First-principles data

triclinic CrW3(PO4)6 (space group P1); r2SCAN+U; atomic volume: 14 Å³/atom
tetragonal La3Ag2In (space group P4/mmm); DFT-r2SCAN; atomic volume: 29 Å³/atom